{"compound": "Y0.35Sc0.65VO4", "space_group": "I41/a", "system": "random mixed crystal", "method": "DFT-HSE06", "energy of the lowest conduction band near the k-point (0.01, 0.27, 1) above the valence-band top [eV]": 4.33}
{"compound": "(100)-oriented BaIn2O4 surface", "space_group": "P21/c", "system": "O-terminated, with BaIn beneath", "method": "DFT-r2SCAN", "tensile surface stress τ averaged over in-plane directions [N/m]": 0.2}
{"compound": "Nb2O12P3", "space_group": "C2/c", "system": "neutral vacancy on the Nb sublattice, μ_Nb at the Nb-rich limit", "method": "DFT-r2SCAN", "energy of formation with atoms fixed at their unrelaxed positions [eV]": 12.40}
{"compound": "Ba3O9W2", "space_group": "R-3m", "system": "neutral vacancy on the W sublattice, μ_W at the W-rich limit", "method": "DFT-r2SCAN", "energy of formation with atoms fixed at their unrelaxed positions [eV]": 18.97, "net magnetic moment change Δμ [μ_B]": 2}